Calculated properties

amorphous Ga-Zn oxide (Ga:Zn = 5:1), O atom (bonded to 2 Ga and 1 Zn; 3.34 Å from the defect) at interstitial H (charge -1; as H on metal; nearest metals Ga at 1.6 Å, Zn at 2.0 Å, Ga at 3.1 Å, Zn at 3.1 Å and Zn at 3.2 Å); r²SCAN (remark: not checked against measurements; a learned potential made the glass; usually not the lowest form at this charge; includes a lasting rearrangement of the glass; without the cell's charged background, about 0.2 eV higher per unit of positive charge; with the core hole its sign may differ); initial-state O 1s core-level binding energy shift relative to the O average in the defect-free film: -0.15 eV; initial-state oxygen 1s core-electron binding energy minus that of the same atom without the defect: 0.09 eV
decomposition of surface-bound CH3CH2OH to surface-bound CH3CHOH and H on Ir(111) with 2.9 coadsorbed CH2CHCH2 per nm², simulation cell of 1.03 nm² in the surface plane; RPBE//rev-vdW-DF2 (remark: the reactant is unbound in this method, so this means little); energy barrier for the surface reaction from the adsorbed initial state: 1.43 eV
rutile-phase GeO2 (space group P42/mnm) with 6.25% of the Ge atoms replaced by Ta (2.2×10²¹ cm⁻³), periodically doped with neutral impurities, r2SCAN cell parameters from before doping; r²SCAN (remark: not checked against measurements); average relative lattice constant change expected on relaxing the supercell: 0.675 %; (c − c₀)/c₀ expected on cell optimisation: 1.144 %; relative change in lattice parameter perpendicular to c at zero stress: 0.441 %; (Δa/a)/N_dopant: 3.02 Å3; calculated Eg(strained) − Eg(unstrained) for the dopant-induced lattice strain alone: -0.313 eV
cubic ZnTe (F-43m, #216), carbon replacing zinc, charge state q = 0; HSE06 (remark: from a small supercell, whose images affect the defect strongly); C–Te interatomic distance (4 closest Te neighbours): 2.45 Å; radial force constant kr between C and each of its 4 nearest Te neighbours: 2.2 eV/Å²
Cl2 on anatase TiO2(101) with a fluorinated surface of 5.2 terminal F and 5.2 bridging F per nm², molecular adsorption, coverage 0.86 nm⁻²; r2SCAN+rVV10 (remark: not checked against measurements); adsorption energy, defined as E(adsorbate/surface) − E(surface) − E(free adsorbate): -0.26 eV
amorphous multicomponent oxide with In, Ga and Zn cations in a mole ratio of 1:1:4, H atom (neighbours Zn at 1.73 Å (which has 3 O), In at 1.94 Å (5 O); nearest O at 2.70 and 2.75 Å) at an O vacancy holding one H (charge 0; as H on metal; the missing O was bonded to 1 In and 2 Zn; nearest metals Zn at 1.6 Å, In at 2.1 Å, In at 2.5 Å, Ga at 3.0 Å and Zn at 3.0 Å); HSE06 on r2SCAN geometries (remark: not checked against measurements; a learned potential made the glass; this form is never the stable one in HSE06); ¹H Fermi contact hyperfine coupling: 104 MHz; ¹H hyperfine coupling tensor principal component (smallest in magnitude): 101 MHz; principal ¹H hyperfine coupling constant of intermediate magnitude: 102 MHz; largest-magnitude principal value of the ¹H hyperfine tensor: 110 MHz
amorphous Ga-Zn-O with Ga:Zn = 1:1, O atom (bonded to 2 Ga and 1 Zn; to 2 Ga and 2 Zn without the defect; 3.11 Å from the defect) at interstitial H (charge +1; as a hydroxyl; nearest metals Ga at 2.4 Å, Zn at 2.6 Å, Zn at 2.9 Å, Ga at 3.2 Å and Zn at 3.2 Å); HSE06 on r2SCAN geometries (remark: such values missed their lab check; a learned potential made the glass; includes a lasting rearrangement of the glass); ¹⁷O quadrupole coupling C_Q (eQV_zz/h): 4.77 MHz
CaTiO3 perovskite, 4 Ca replaced by K and 4 Ti replaced by Nb, 8 formula units, one SQS supercell, lattice and ions fully relaxed; PBEsol (remark: not checked against measurements; the perovskite cell's tilts and polarity may come from its cation order); energy of formation from the perovskites, 0.5 CaTiO3 + 0.5 KNbO3: 167.4 meV per formula unit
gaseous Ir(SiH2Cl)(hfac)Cl(CO), hfac: hexafluoroacetylacetonate; ωB97X-D3(BJ); electric dipole magnitude: 1.97 D
InGaZnO4 in the amorphous phase, In atom (with a share of the trapped electrons; neighbours O at 2.14, 2.18, 2.30 and 2.32 Å; nearest metal Ga at 2.61 Å; 1.52 Å from the defect) at an O vacancy with one H 2.6 Å away (charge -1; as H on metal; the missing O was bonded to 1 In, 1 Ga and 1 Zn; the metals nearest to the vacant site are In at 1.5 Å, Ga at 1.6 Å, Ga at 2.6 Å, Ga at 3.5 Å and Ga at 3.6 Å); LAK ΔSCF on r2SCAN geometries (remark: not checked against measurements; a learned potential made the glass; the structure isn't a minimum in HSE06; metals trap two of the electrons, and in HSE06 such forms are almost never as stable as charge +1; without the cell's charged background, about 0.2 eV higher per unit of positive charge); In 3d BE shift vs. mean In BE of the defect-free film: -0.45 eV
amorphous Ga-Zn-O with Ga:Zn = 1:5, O atom (bonded to 1 Ga and 2 Zn; to 1 Ga and 3 Zn without the defect; 1.77 Å from the defect) at an O vacancy (charge +2; the missing O was bonded to 1 Ga and 2 Zn; nearest metals Ga at 1.8 Å, Zn at 2.1 Å, Zn at 2.5 Å, Zn at 3.2 Å and Zn at 3.6 Å); r²SCAN (remark: such values missed their lab check; a learned potential made the glass); ¹⁷O quadrupole coupling C_Q (eQV_zz/h): 5.88 MHz; EFG asymmetry parameter η: 0.23
unsupported 8-cation-layer (101) slab cleaved from ferroelectric o-HfO2 (Pca21), polar axis along c, 1 O per surface replaced by 2 Cl each, per 36 Å² cell; PBEsol on r2SCAN+rVV10 geometries (remark: not checked against measurements; includes the effect of the field from its faces' net charge; it may have no barrier to the lower form; only metastable); area-normalized excess energy ΔE/2A (average of both faces, relative to the crystal and free HCl and H2O at 0 K): 0.866 J/m²; energy measured from bulk monoclinic (P21/c) and reservoirs of free HCl and H2O at 0 K: 305.8 meV per cation
bulk solid phase of Ga2O3 (C2/m), etch reaction 1/2 Ga2O3(s) + 3 HCl(g) + DME(g) → GaCl3(DME)(g) + 1.5 H2O(g) (DME = 1,2-dimethoxyethane); ωB97M-V//r2SCAN+rVV10 (remark: only r2SCAN+rVV10 has a lab check's verdict); overall reaction energy per atom removed: -1.09 eV
wurtzite GaN (P63mc), As on N's site next to Fe on Ga's site, charge +2, spin 5/2, about Cs symmetry, nucleus: Ga with 3 N at 1.89 to 1.90 Å and 1 As at 2.42 Å, 4.0 Å from the atom with the most spin, mean of 2 alike; DD-PBE0 on HSE06 geometries (remark: a state with opposed spins is lower; not HSE06's ground state); ⁶⁹Ga quadrupole coupling constant: 49.1 MHz; N↑ − N↓ in the atom's Voronoi cell: 0.037 electrons
cubic BAs (F-43m, #216), Sn(i) migration, path: the lowest for long-range travel, charge 0; HSE06 (remark: not checked against measurements); minimum eigenvalue of ΔPij = Pij(saddle) − ⟨Pij(ground state)⟩, averaged over orientations, P being the elastic dipole tensor (positive for expansion): -10.9 eV; second-largest eigenvalue of the migration dipole tensor P_sad − ⟨Pgs⟩, ground state averaged over its orientations, positive sign for dilation: -5.7 eV; largest principal value of the saddle-point elastic dipole tensor relative to the orientationally averaged ground-state dipole tensor (positive for lattice expansion): -1.0 eV
beta-Si3N4, phosphorus–titanium defect pair (P(Si)–Ti(Si)), charge -2, spin 1/2, about C1 symmetry, nucleus: Si with 4 N at 1.67 to 1.77 Å, 2.96 Å from the atom with the most spin; r2SCAN on HSE06 geometries (remark: the isotropic part lacks core polarization); ²⁹Si isotropic hyperfine coupling constant: -22.2 MHz; anisotropic part b of the silicon-29 hyperfine interaction (where A∥ = a + 2b): -0.80 MHz
(0001)-oriented α-Al2O3 with its surface hydroxylated to 15.3 bridging OH per nm², Al atom (bonded to 3 I, and to 3 O of the surface) of intact adsorbed AlI3, coverage = 0.73/nm2; r2SCAN ΔSCF on r2SCAN+rVV10 geometries (remark: its lab check passed, but had no case like this; its calibration, in a metal, may not carry over); EB(Al 2p3/2) (adsorbate-free surface E_vac = 0, calibrated to one experimental line): 78.82 eV
gas-phase ligand-exchange reaction WH2F4 + SiH4 → WH3F3 + SiH3F; ωB97X-D3(BJ); r_W–H (new bond in product 1): 1.72 Å; Mayer bond order (MBO) of the newly formed W–H bond in the first product: 0.82; Hirshfeld charge of W in the first product: 0.69 e; length of the new silicon–fluorine bond in the second reaction product: 1.61 Å; Si–F Mayer bond order in the second product (new bond): 1.06; q(Si) (Hirshfeld, second product): 0.43 e
Si(100)-(2×1):Br with Br–Si–Si–Br dimers, In atom (in C2H6In; bonded to 2 C, and to Br of the surface) of reacted InMe3 (split into C2H6BrIn (with Br from the slab, with no bond to the surface) and CH3 (on Si)), coverage = 0.85/nm2; PBEsol ΔSCF on r2SCAN+rVV10 geometries (remark: its lab check passed, but had no case like this; its calibration, in a metal, may not carry over; other products may be lower); EB(In 3d5/2) (adsorbate-free surface E_vac = 0, calibrated to one experimental line): 449.79 eV
Al3Hf (I4/mmm), free-standing 2.96 nm thick (101) film, D022 structure, 33 atomic layers, both faces Al-terminated and cut 0.90 Å above the next Al layer, 300 K, current along [010]; PBEsol + non-self-consistent spin-orbit coupling on rescaled r2SCAN geometries (remark: not checked against measurements; partly reconstructed from the ideal cut); ballistic electrical conductance per unit transverse length: 15.7 G₀/nm; conductance per unit cross-section in the ballistic limit: 0.412 ×10¹⁵ S/m²; ratio of ballistic conductance per cross-sectional area to that of the bulk: 0.803; ratio of electrical conductivity to that of the bulk for a common constant relaxation time: 0.678
amorphous multicomponent oxide with In, Ga and Zn cations in a mole ratio of 3:2:1, O atom (neighbours Ga at 1.89 Å (which has 4 O), In at 2.25 Å (5 O), In at 2.35 Å (6 O), In at 2.36 Å (5 O); 2.48 Å from the defect) at an O vacancy holding one H (charge +1; as H on metal; the missing O was bonded to 4 In; nearest metals In at 2.0 Å, In at 2.2 Å, In at 2.2 Å, In at 2.3 Å and Ga at 3.3 Å); r²SCAN (remark: not checked against measurements; a learned potential made the glass; without the cell's charged background, about 0.2 eV higher per unit of positive charge; with the core hole its sign may differ); initial-state O 1s core-level binding energy shift relative to the O average in the defect-free film: 0.15 eV; initial-state oxygen 1s core-electron binding energy minus that of the same atom without the defect: 0.58 eV
[Ce(C2H4O7P2)(H2O)4]⁻(aq), roughly pentagonal bipyramidal, doublet, ligand bound by 3 phosphoryl O, protonated at alcohol O; ligand, in any protonation state: 1-hydroxyethane-1,1-diphosphonate; B3LYP-D4/C-PCM with no outer waters; O–H distance for the bond involving the most positive hydrogen atom: 0.971 Å; zero-point energy (ZPE): 472.1 kJ mol⁻¹; co-ordination number of the cerium centre: 7
perovskite SrZrO3 with 1 Bi_Sr and 1 Na_Sr substitutions in 8 formula units, lowest-energy configuration found, zero stress, space group P1, pseudocubic axes with a ≤ b ≤ c; PBEsol (remark: the same calculation in PBEsol on the r2SCAN+rVV10 structure missed its lab check; functionals give different space groups); ion-clamped dielectric constant in the a direction: 4.89; optical dielectric constant along the b axis: 4.84; clamped-ion dielectric constant in the c direction: 4.82
clean Ru(0001) surface, C atom (bonded to 3 H and Si; one of 3 alike) of intact adsorbed SiMe3(NMe2), coverage = 0.99/nm2; PBEsol ΔSCF on r2SCAN+rVV10 geometries (remark: not checked against measurements; the hole is probably overscreened in this small cell; a charge-transfer final state, so the main line may lie higher); core-level C 1s binding-energy shift (relative to C bonded to 3 H and Si in gaseous SiMe3(NMe2), after adding the adsorbate-free surface's work function): 0.42 eV